## (111) BaTiO3/BaZrO3 perovskite SL, 1 and 1 cation planes in turn, stress-free, space group Fm-3m
r2SCAN+rVV10 results
remark: not checked against measurements
largest O displacement magnitude u_max from ideal positions: 0.06 angstrom

## rock-salt MgO with 2 Ti for Mg and 4 Li for Mg in 16 formula units, lowest arrangement found, stress-free, space group C2/m
r2SCAN+rVV10 results
remark: not checked against measurements
largest O displacement magnitude u_max from ideal positions: 0.16 angstrom